Calculated properties

## Na₄SeO₅ (P1̄)
r2SCAN results
stiffness coefficient c24: -0.7 GPa
stiffness coefficient c25: -1.3 GPa
stiffness coefficient c26: 8.7 GPa
stiffness coefficient c34: 4.7 GPa
stiffness coefficient c35: 4.0 GPa
stiffness coefficient c36: -9.2 GPa

## Mn₃Co₃Si₂ (R3m)
r2SCAN results
stiffness coefficient c11: 343 GPa
stiffness coefficient c12: 96.2 GPa
stiffness coefficient c13: 62.2 GPa
stiffness coefficient c33: 370 GPa
stiffness coefficient c44: 95.9 GPa
stiffness coefficient c14: -33.4 GPa

## hexagonal LaCl₃
r2SCAN+rVV10 results
stiffness coefficient c11: 51.7 GPa
stiffness coefficient c12: 22.0 GPa
stiffness coefficient c13: 33.3 GPa
stiffness coefficient c33: 76.4 GPa
stiffness coefficient c44: 28.7 GPa

## In₃SbTe₂ (P3̄m1)
r2SCAN+rVV10 results
stiffness coefficient c11: 88.1 GPa
stiffness coefficient c12: 34.5 GPa
stiffness coefficient c13: 39.9 GPa
stiffness coefficient c33: 82.2 GPa
stiffness coefficient c44: 32.0 GPa
stiffness coefficient c14: 7.0 GPa